{"compound": "NbNiAl2", "space_group": "I-4m2", "method": "HSE12s", "density of states within about 0.2 eV of the Fermi level [states/eV per atom]": 0.627, "mean Fermi velocity [10⁵ m/s]": 4.179}